Calculated properties

[r2SCAN+rVV10] low-cristobalite SiO2(101) carrying 4.9 single (Q³) SiOH groups per 100 Å², reaction O-SiCl3* + H2O + pyridine → O-SiCl2(OH)* + pyridine·HCl (co-reactant's ligand exchange; following O-H* + SiCl4 → O-SiCl3* + HCl; the grafted Si is bonded to one O of the surface), computational cell spanning 1.63 nm^2: final-state Si–O bond length (new bond) = 1.63 Å
[r2SCAN+rVV10] non-crystalline HfO2 bearing 6.7 surface OH groups per nm², reaction O-H* + Si2Cl6 → O-Si(SiCl3)Cl2* + HCl (first ligand exchange; SiCl3 = trichlorosilyl), computational cell spanning 1.19 nm^2 (remark: one patch of a glass that a learned potential made; other bonds change too): final-state Si–O bond length (new bond) = 1.58 Å
[r2SCAN+rVV10] hydroxylated α-Al2O3(0001), with 15.3 bridging OH per nm², reaction O-SiH2(NHtBu)* + H2O → O-SiH2(OH)* + tBuNH2 (co-reactant's ligand exchange; following O-H* + SiH2(NHtBu)2 → O-SiH2(NHtBu)* + tBuNH2; the grafted Si is bonded to one O of the surface), computational cell spanning 1.37 nm^2: final-state Si–O bond length (new bond) = 1.63 Å